First-principles data

Calculations on V_O + H near the interface of a-HfO$_2$ on a-InGaZnO$_4$ (at a depth of 0.8 Å in amorphous InGaZnO$_4$ from interface 1) with HSE06 (remark: one site in one model; a nearby site is lower; a lower state of another sort isn't counted; includes a wider rearrangement of the stack; a lower structure may be missing; the passivant doesn't stay bonded at the defect; not checked against measurements) yield a binding energy (positive if bound) relative to interstitial H 5.8 Å into the amorphous InGaZnO4 (Fermi level at the VBM of amorphous InGaZnO4) of 0.21 eV, a binding energy (positive if bound) relative to interstitial H 5.8 Å into the amorphous InGaZnO4 (Fermi level at mid-gap of amorphous InGaZnO4) of 0.21 eV and a binding energy (positive if bound) relative to interstitial H 5.8 Å into the amorphous InGaZnO4 (Fermi level at the CBM of amorphous InGaZnO4) of 0.21 eV.